{"formula": "rhombohedral As1 Ge2 Se1", "sg": "R-3m", "xc": "r²SCAN", "G [GPa]": 27, "Young's modulus [GPa]": 72}